Simulation summary

Calculations on a surface Hf atom (bonded to 6 O, and to Cl of the adsorbate; 1.2 Å below the adsorbate-free surface's top heavy atom) beside intact adsorbed BCl3 on clean monoclinic HfO2(001) slab (θ = 0.95 nm⁻²) with PBEsol ΔSCF on r2SCAN+rVV10 geometries (remark: its lab check passed, but had no case like this; the surface is metastable, as it has a lower form; at best metastable, as a reacted form is lower; a bond of the surface opens; less sure for a transition metal in a compound) yield a Hf 4f7/2 chemical shift referenced to the substrate's own Hf 4f7/2 line of 0.27 eV.
Calculations on a Hf atom (bonded to 4 F, and to F of the surface) of intact adsorbed HfF4 on (0001) surface of β-Si3N4 with 6.0 F/nm² and 6.0 NH/nm² (θ = 0.67 nm⁻²) with HSE06 ΔSCF on r2SCAN+rVV10 geometries (remark: not checked against measurements; less sure for a transition metal in a compound) yield a shift in Hf 4f7/2 core ionisation energy relative to hafnium attached to 4 F in HfF4 gas of -1.44 eV.